wurtzite GaN [P6_3mc], defect pair of Fe at the Ga position and Mg at the Ga position, charge -1, Cs symmetry, local vibrational mode: the 3rd highest of 3, in a phonon gap | DFT (r2SCAN) | share of the mode's kinetic energy (on the defect's Mg) 0.36 | share of the mode's kinetic energy (on a nearby Ga, the highest in share of 3 such) 0.10 | share of the mode's kinetic energy (on a nearby Ga, the 2nd highest in share of 3 such) 0.09 | share of the mode's kinetic energy (on a nearby Ga, the 3rd highest in share of 3 such) 0.08 | share of the mode's kinetic energy (on a nearby Fe) 0.05 | share of the mode's kinetic energy (on an N 2.04 Å from the defect's Mg) 0.03
8-formula-unit BaTiO3 perovskite supercell with 1 Na substituted for Ba and 1 Nb for Ti, unstressed R3m structure, one quasi-random configuration, a ≤ b ≤ c in pseudocubic notation | PBEsol on r²SCAN+rVV10 geometries (remark: not checked against measurements) | mean Born effective charge of Ti along a 6.25 e | mean Born effective charge of Ti along b 6.25 e | mean Born effective charge of Ti along c 6.25 e | mean Born effective charge of Nb along a 7.97 e | mean Born effective charge of Nb along b 7.97 e | mean Born effective charge of Nb along c 7.97 e
HF-induced splitting of HfF3-OHf(OH)3 (HfO2 model cluster) at its Hf–O bond with H3O⁺ as co-reactant under aqueous conditions, 3 extra explicit H2O, [preassociated etchant] = 1 M, via initial coordination of the entering group to the metal | ωB97M-V/SMD//B3LYP-D4 (remark: this method missed its lab check; a structure keeps a stray imaginary mode; includes the metal's uptake of water; the metal may hold too few waters; forms with a further bridge, which can be much lower, were left out) | Gibbs energy of the reactant complex relative to the separated reactants (25 °C) -167.1 kJ/mol
zincblende GaAs [F-43m], defect pair of Si at the Ga position and a missing Ga atom, charge 0, spin 1, about C1 symmetry, nucleus: As with 1 Si at 2.36 Å and 2 Ga at 2.46 to 2.48 Å, 3.9 Å from the atom with the most spin | PBEsol on HSE06 geometries (remark: the ground state is unsure; rough, as it's sensitive to the k-mesh; the isotropic part lacks core polarization; in a test radical the isotropic part was over 25% off the all-electron value) | isotropic ⁷⁵As hyperfine coupling a 58.7 MHz | axial ⁷⁵As hyperfine coupling b (A∥ = a + 2b) 10.1 MHz
uncovered (111) face of palladium, N atom (bonded to 2 C and Hf, and to Pd of the surface; one of 3 alike) of intact adsorbed HfCp(NMe2)3, surface coverage 0.95 nm⁻² | PBEsol ΔSCF on r²SCAN+rVV10 geometries (remark: its lab check passed, but had no case like this) | core-level N 1s binding energy (from the Fermi level, calibrated to one measured line) 398.64 eV
H2O + Ge(OH)(GeH3)2(OGeH3) → GeH3(OH) + Ge(OH)2(GeH3)2 (in water), solutes in molecular (undissociated) form, 1 M in pure water, implicit solvation only | r²SCAN-D4/SMD//B3LYP-D4 (remark: checked against only a few measurements) | Gibbs energy of reaction at 25 °C -5.3 kJ/mol
LiF(100), ligand transfer F* + SiHCl(CH3)2 → H* + SiFCl(CH3)2, which hands H to a top Li atom (originally bonded to 5 F), cell area 1.18 nm² | HSE06-D3(BJ)//r²SCAN+rVV10 (remark: r2SCAN+rVV10 missed its lab check on barriers; a lower path may exist; a surface atom is also pulled from its site; the saddle may be that of another motion) | activation barrier (from the adsorbed state) 2.80 eV | transition-state energy (relative to the separated reactants) 2.24 eV | reverse barrier (from the adsorbed products) 0.14 eV
antipolar o-HfO2 (Pbca) containing 12.5% Al and 6.25% Si on a cation basis plus compensating V_O on 3.12% of the O sublattice, fully relaxed, single Hf26Al4Si2O62 SQS | DFT (PBEsol) (remark: not checked against measurements) | energy relative to the polar Pca21 phase -16.0 meV per formula unit